Simulation summary

Q: What does r²SCAN give for F-decorated Σ11 (113)[1-10] STGB of FCC Rh (substitutional at Rh site, 1.19 solute atoms/nm²)?
A: The closest F-Rh approach is 2.10 Å, the q_Bader(F solute) is -0.68 e and the additional expansion perpendicular to the boundary plane vs. the clean boundary is -0.01 Å.